Computed values

At the LDA level, NiAgIn3 in P3m1 (remark: doubtful: it includes the strain energy of another functional's geometry) shows a heat of formation of 0.0 eV/atom.
According to PET-OMAD-S (machine-learned potential), Pb substituting for Al (6-fold site) in Al₃S₄ in I4₁/amd, #141 (site fraction 1/12) has a substitutional energy of 1.5 eV.
At the GGA-PBE level, the (100) surface of AgIn in C2/m (14.4 Å film) shows a vacuum work function of 4.0 eV.
According to SevenNet-0 (machine-learned potential), the (112̄0) surface plane of CaF₂HfO₂ in R3m, #160 (3.7 Å thick film) has an E_surf of 0.6 J/m2.
At the r²SCAN level, the (010) surface of Ta2O5 in Cmmm (19.5 Å film) (remark: doubtful: it includes the strain energy of another functional's geometry) shows an E_surf of 0.8 J/m2.
At the r²SCAN level, the (010) surface of Hf2TiMoC4 in C2/m (4.7 Å film) shows a computed E_gap of 0.0 eV.
At the GGA-PBE level, the (100) surface plane of HfNTi in Cmmm, #65 (10.4 Å thick film) shows a vacuum work function of 2.9 eV.
At the r2SCAN+D3(BJ)-ATM level, La substituting for Sc in scandium orthotantalate (ScTaO₄) in Pnc2, #30 (site fraction 1/4) shows a substitutional energy of 0.9 eV.
According to GGA-PBE, a neutral Ir vacancy in IrO2 in P42/mnm (under +0.75% of biaxial strain in the (001) plane, 24-atom cell) has a density of states N(E) averaged over approximately EF ± 0.4 eV of 0.549 states/eV per atom.
According to PBE+D3(BJ), I-aurous bromide has a heat of formation of -0.2 eV/atom. As measured, AuBr (phase not stated) has a formation enthalpy of -14 kJ/mol (298 K).
According to r2SCAN+D3(BJ), Ga substituting for Sn (site 2 of 2) in S₃Se₃Sn₂Ti in P3m1, #156 (site fraction 1/8) (remark: doubtful: the moment doesn't fit the electron count, so bands are partly filled on this k-mesh) has a net spin magnetic moment per cell of 0.739 μB and a max. atomic spin moment ms of 0.165 μB.
According to HSE06@PBE, the (11-20) surface of Ga2PAs in P3m1 (5.9 Å film) has a conduction band minimum below the vacuum level of 4.3 eV.